Simulation summary

- Ni₂GdO₄ [Fd-3m]: r²SCAN ΔEf -1.90 eV per atom
- Ce₄As₃ [I-43d]: r²SCAN+rVV10 ΔEf -1.45 eV per atom
- Ni₂CaO₄ [P2/c]: r²SCAN+U ΔEf -1.67 eV per atom
- tetragonal CsAuCl3 perovskite [I4/mmm]: r²SCAN+rVV10 ΔEf -1.32 eV per atom